first intermediate in the aqueous cleavage of the Si-O bond of Si(OH)F2-OSiH3 (a cluster model of SiO2) by H3PO4 with H3O⁺, 3 further explicit waters, etchant at 1 mol/L, its parts already together, associative path; at this point: adduct
functional: ωB97M-V/SMD//B3LYP-D4
Wiberg index of the scissile Si–O bond to the leaving group: 0.67
IAO charge on the central Si atom: 1.97 e
leaving-oxygen IAO charge: -1.00 e

first transition state in the aqueous cleavage of the Si-O bond of Si(CH2Cl)(OH)2-OSiH3 (a cluster model of a low-k film or a silane's monolayer) by water (helped by H3PO4), 3 further explicit waters, etchant at 1 mol/L, associative path; at this point: Si-O forms and H transfer
functional: ωB97M-V/SMD//B3LYP-D4
Wiberg index of the scissile Si–O bond to the leaving group: 0.56
IAO charge on the central Si atom: 1.76 e
leaving-oxygen IAO charge: -1.01 e
Wiberg bond index of the forming Si–O bond: 0.47